Q: What does r²SCAN+rVV10 give for the band of the Si-O stretch of OH bonded to Si (mixed with the Si-O stretch of O bonded to Hf and Si; motion of the slab's own bonds; 2 modes per cell) at the reacting site after the step O-H* + O-Hf(C5H5)(NMe2)2* → (O)2Hf(C5H5)(NMe2)* + HNMe2 (earlier: HfCp(NMe2)3 binds at O-H and loses NMe2 as HNMe2) on a-SiO2 surface at a coverage of 4.1 OH/nm² (1.5 nm² per periodic cell) (remark: such values missed their lab check in r2SCAN+rVV10; one small patch, and a learned potential made the glass; the product may have lower forms)?
A: The harmonic wavenumber of the band's lowest mode is 965 cm-1 and the harmonic wavenumber of the band's highest mode is 987 cm-1.

Q: What does r²SCAN+rVV10 give for the band of the antisymmetric C-H stretch of CH3 bonded to Al (4 modes per cell) at the reacting site after the step Si-H* + AlMe3 → Si-AlMe2* + CH4 on H-terminated Si(100)-(2×1) (one H per dimer atom) (1.2 nm² per periodic cell) (remark: the product may have lower forms)?
A: The harmonic wavenumber of the band's lowest mode is 3064 cm-1, the harmonic wavenumber of the band's highest mode is 3094 cm-1, the harmonic wavenumber (as seen by a field normal to the surface) is 3091 cm-1 and the harmonic wavenumber (as seen by a field parallel to the surface) is 3071 cm-1.

Task: estimate the r²SCAN+rVV10 result for the band of the antisymmetric deformation of CH3 bonded to N (mixed with the scissor of CH2 bonded to C and N; antisymmetric deformation of CH3 bonded to C; the higher in wavenumber of 2 such; 7 modes per cell) at the reacting site after the step Hf(NEtMe)4 → Hf(NEtMe)3* + NEtMe* on bare β-Si3N4(0001) (1.5 nm² cell) (remark: such values missed their lab check in r2SCAN+rVV10; the product may have lower forms).
Answer: harmonic wavenumber of the band's lowest mode 1462 cm-1 and harmonic wavenumber of the band's highest mode 1509 cm-1